Calculated properties

Crystal & Space group & Functional & Remark & Result \\
\hline
Zr2MoPd & Fm-3m & DFT (r2SCAN) & - & energy of formation -0.35 eV/atom \\
I4/mmm KAgO(101) on Cmc21 Si2N2O(100) & - & r2SCAN+rVV10 with HSE06 band edges & - & valence offset (film less substrate) 2.24 eV; conduction offset (film less substrate) -1.45 eV \\
tetragonal CuAl$_2$(110)/InSe(0001) (P$\bar{6}$m2) interface & - & r2SCAN+rVV10 & - & shortest distance across 2.70 Å; interface dipole -0.0352 eV \\
cubic intermetallic Mg$_3$Al & Pm$\bar{3}$m & DFT (r2SCAN) & the crystal is unstable & energy given off on taking up solid Al 0.14 eV per Al atom \\
trigonal CaMg$_2$Bi$_2$(0001) with a hexagonal La(0001) overlayer & - & r2SCAN+rVV10 with HSE06 band edges & this method failed a lab check: a barrier's change between two metals on one substrate & electron barrier 0.406 eV \\
cubic antiperovskite K$_3$OI(100)/cubic Si(100) interface & - & r2SCAN+rVV10 & - & work of separation 2.54 J/m²; shortest distance across 1.67 Å; interface dipole -3.52 eV \\
tetragonal La$_2$Pd$_2$O$_5$(110) with a face-centered cubic Pt(111) overlayer & - & r2SCAN+rVV10 with HSE06 band edges & this method failed a lab check: a barrier's change between two metals on one substrate & electron barrier 1.23 eV; hole barrier 1.63 eV \\
chalcopyrite BeSiAs2 & I-42d & DD-RSH-CAM with spin-orbit coupling & - & theoretical excess of the least direct gap over the band gap by DD-RSH-CAM 0.01 eV \\
ZrSiSe/monolayer HfSe$_2$ contact & - & r2SCAN+rVV10 with HSE06 band edges & this method failed a lab check: a barrier's change between two contacts, against spectra & electron barrier 0.303 eV; hole barrier 0.833 eV \\
cubic CoSi(100)/monoclinic Bi$_2$Se$_3$O$_{10}$(110) interface & - & r2SCAN+rVV10 & - & shortest distance across 1.73 Å; interface dipole -0.0786 eV \\
chalcopyrite CaGeN$_2$(001)/anticotunnite Cs$_2$S(100) stack & - & r2SCAN+rVV10 with HSE06 band edges & - & valence offset (film less substrate) 0.254 eV; conduction offset (film less substrate) 1.05 eV \\
SnS$_2$/WSi$_2$N$_4$ heterobilayer & - & r2SCAN+rVV10 with HSE06 band edges & - & electron barrier from the lower sheet into the upper -1.97 eV \\
arsenopyrite-type FeAsTe & - & DFT (r2SCAN) & - & electronic permittivity by r2SCAN 21.33 \\
GeSe/WS$_2$ heterobilayer & - & r2SCAN+rVV10 with HSE06 band edges & - & electron barrier from the lower sheet into the upper 0.601 eV \\
Pm-3m HfRu(100) on I4/m Ga2Te5(101), fit 2 & - & r2SCAN+rVV10 & - & shortest distance across 2.83 Å; interface dipole -0.780 eV \\
interface between Pd(111) and Sr-terminated orthorhombic perovskite-structured SrHfO$_3$(101) & - & r2SCAN+rVV10 & this method failed a lab check: a work of adhesion's change between two substrates & work of separation 1.14 J/m²; work of adhesion (at most twice the metal's surface energy) 1.14 J/m²; contact angle 113 degrees \\
Fm-3m SrF2(110) on F-43m CdS(110) & - & r2SCAN+rVV10 with HSE06 band edges & - & valence offset (film less substrate) -3.56 eV; conduction offset (film less substrate) 3.40 eV \\
cubic BaZrO$_3$(110)/monoclinic Cu$_2$SiS$_3$(010) interface & - & r2SCAN+rVV10 & - & work of separation 1.36 J/m²; shortest distance across 1.64 Å; interface dipole -1.96 eV \\
cation-ordered rock-salt Li$_3$NbO$_4$(110)/cubic InP(110) interface & - & r2SCAN+rVV10 & - & work of separation 0.554 J/m²; shortest distance across 2.23 Å; interface dipole -1.01 eV \\
Al$_3$Y gate on a-HfO$_2$ & - & DFT (r2SCAN) & a learned potential made the glass & work function of the parted electrode 3.20 eV; unrelaxed work of separation 2.11 J/m² \\
tetragonal FeGa$_3$(001)/cubic RuSe$_2$(100) stack & - & r2SCAN+rVV10 with HSE06 band edges & - & valence offset (film less substrate) 0.142 eV; conduction offset (film less substrate) -0.164 eV \\
α-Co$_2$Si(101)/orthorhombic ScGe(010) interface & - & r2SCAN+rVV10 & - & work of separation 3.04 J/m²; shortest distance across 2.34 Å; contact potential 2.20 eV \\
anti-ThCr2Si2-type La$_2$BiO$_2$(101)/orthorhombic LaRh(010) interface & - & r2SCAN+rVV10 & - & work of separation 1.42 J/m²; shortest distance across 2.46 Å; contact potential 0.354 eV \\
hexagonal Sr$_3$GaN$_3$(0001) with a trigonal TiTe$_2$(0001) overlayer & - & r2SCAN+rVV10 with HSE06 band edges & this method failed a lab check: a barrier's change between two metals on one substrate & electron barrier 0.727 eV; hole barrier 0.694 eV \\